Simulation summary

We ran MACE-MPA-0 (machine-learned potential) on Ce2Cu3Zn [Cm] and found that its lowest zone-center optical phonon frequency (negative if imaginary) is 51.88 cm-1.
When TiNbGe2 [Cmmm, #65] is calculated with GGA-PBEsol, the lowest zone-center optical phonon frequency (negative if imaginary) is 33.89 cm-1.